r2SCAN+rVV10 predicts that BaPdScSe3 [Pnma] has an average Bader charge of Ba of 1.42 e, an average Bader charge of Pd of -0.05 e, an average Bader charge of Sc of 1.79 e and an average Bader charge of Se of -1.06 e.
DFT-r2SCAN gives AgCu2TeO6 [C2/c] an electron effective mass m* of 4.20 m₀.
r2SCAN+rVV10 gives BaBiCuTe3 [#11] a conduction-band density-of-states effective mass of 0.45 m₀, a CB effective density of states at 300 K of 7.6e+18 cm⁻³, a ΔE to next CB of 0.20 eV, a hole effective mass of 0.92 m₀, a density-of-states mass md* for holes of 3.3 m₀ and a 300 K effective density of valence-band states NV of 1.5e+20 cm⁻³.
r2SCAN+rVV10 shifted to the HSE06 gap predicts that Cu2WSe4 [#121] has a calculated onset energy in excess of the band gap Eg of 0.24 eV, an absorption threshold for vertical transitions at α = 10 μm⁻¹ of 2.49 eV, a direct absorption coefficient at 589 nm of 0.00 per μm and an ideal solar conversion efficiency of a 0.5 micron thick PV cell without phonon-assisted absorption of 16.0 %.
DFT-r2SCAN gives Ba2AgSn7 [#115] a bare conduction-electron plasma energy Ep of 4.51 eV, a minimum unscreened ħω_p over polarizations of 1.08 eV, a lowest bulk plasmon energy of 10.90 eV, a LSPR quality factor −ε′/ε″ (λ = 633 nm) of 0.20, a solar-weighted absorptance of an optically thick sample of 38 % and a luminous transmittance of a 10 nm thick film of 22 %.
DFT-r2SCAN predicts that ScZrCo4 [#216] has an average Bader charge of Sc of 1.47 e, an average Bader charge of Zr of 1.40 e and an average Bader charge of Co of -0.72 e.
DFT-r2SCAN gives Ni2PtSe4 [#227] a reflectance dip wavelength of 480 nm and a reflectance at the dip of 43 %.
DFT-r2SCAN gives NiRu2Ir3 [#11] a C_abs/V of a small sphere in water (400–700 nm) of 6.6 μm²/μm³ and a C_abs/V of a small sphere in water (700–1350 nm) of 1.6 μm²/μm³.
DFT-r2SCAN gives RaTa6O16 [Amm2] an average Bader volume per Ra atom of 24.5 Å3, an average Bader volume per Ta atom of 9.1 Å3 and an average Bader volume per O atom of 14.0 Å3.
DFT-r2SCAN gives Bi6Ti3WO18 [#1] an average Bader volume per Bi atom of 17.8 Å3, an average Bader volume per Ti atom of 7.2 Å3, an average Bader volume per W atom of 8.7 Å3 and an average Bader volume per O atom of 12.8 Å3.
r2SCAN+U+rVV10 gives C12H16I3KMnO15 [#1] a shortest I–I distance of 2.87 angstrom.
DFT-r2SCAN predicts that Ba2Au4AlSn3 [#115] has a PDOS(EF) of barium 5d orbitals per eV per atom of Ba of 0.50, a PDOS(EF) of gold 5d orbitals per eV per atom of Au of 0.10, a PDOS(EF) of aluminum 3p orbitals per eV per atom of Al of 0.49, a PDOS(EF) of tin 5s orbitals per eV per atom of Sn of 0.049 and a PDOS(EF) of tin 5p orbitals per eV per atom of Sn of 0.50.
r2SCAN+rVV10 gives CdInBr3 [Pnma] an average Bader charge of Cd of 1.08 e, an average Bader charge of In of 0.75 e and an average Bader charge of Br of -0.61 e.
r2SCAN+rVV10 predicts that C2H18CdN2O12S2 [P-1] has a number of electrons in occupied 2p states per N atom of 3.9, an occupied N 2p band center relative to the valence band maximum of -6.69 eV, a number of electrons in occupied 1s states per H atom of 0.5, an occupied H 1s band center relative to the valence band maximum of -6.16 eV, a number of electrons in occupied 4d states per Cd atom of 10 and an occupied Cd 4d band center relative to the valence band maximum of -5.59 eV.
DFT-r2SCAN predicts that Ca5Cu2 [#15] has a ρλ figure of merit along the worst transport axis of 23.0 ×10⁻¹⁶ Ω m².
DFT-r2SCAN gives CaGeSi [#10] an interband imaginary permittivity ε″ at 0.5 eV of 0.72, an interband imaginary permittivity ε″ at 0.75 eV of 0.48, an interband imaginary permittivity ε″ at 1 eV of 1.3, an interband imaginary permittivity ε″ at 1.25 eV of 2.8, an interband imaginary permittivity ε″ at 1.5 eV of 3.8 and an interband imaginary permittivity ε″ at 2 eV of 9.2.